Simulation summary

Calculations on Pb2ZrSnO6 (Amm2, no. 38) (external pressure of 6 GPa) with r²SCAN yield a mean atomic volume of 13.7 A^3/atom.
With PBE, we obtain for TiWN2 (P-6m2, no. 187) (external pressure of 7.5 GPa) a mean atomic volume of 9.8 A^3/atom.
With PBE, we obtain for ordered Si0.5Ge0.25Sn0.25 (P3m1, no. 156) (external pressure of 1 GPa) a mean atomic volume of 24.5 A^3/atom.
With PBEsol, we obtain for Cu2AuAg (Pmm2, no. 25) a mean atomic volume of 14.4 A^3/atom.
With PBE, we obtain for ordered Ge0.25Si0.75 (R3m, no. 160) (+1% (0001) biaxial strain) a mean atomic volume of 21.5 A^3/atom.
With MACE-MPA-0 (machine-learned potential), we obtain for Sr2TiMnO6 (P4/mmm, no. 123) (remark: not the ground state) a mean atomic volume of 12.0 A^3/atom.
With PBE, we obtain for HfZrS3O (Imma, no. 74) (Imm2 site ordering, fraction of unlike pairs = 36%) a mean atomic volume of 19.9 A^3/atom.
Calculations on LaPt4In (F-43m, no. 216) (-0.5% (001) biaxial strain) with PBEsol yield a mean atomic volume of 18.5 A^3/atom.
Calculations on PbTi2SnO6 (P4/mmm, no. 123) with PBEsol yield a mean atomic volume of 11.9 A^3/atom.
With MACE-MPA-0 (machine-learned potential), we obtain for Bi2RuFeO6 (R3) (+2.4% biaxial strain in the (0001) plane) (remark: not the ground state) a mean atomic volume of 13.4 A^3/atom.
Calculations on Co3NiSi4 (R3, no. 146) with MACE-MPA-0 (machine-learned potential) yield a mean atomic volume of 10.8 A^3/atom.
Calculations on Na2H2OS (Pm, no. 6) with SevenNet-l3i5+D3(BJ) (machine-learned potential) (remark: doubtful: it relaxed to a cell whose proportions differ from the given one's by over 8%) yield a mean atomic volume of 13.4 A^3/atom.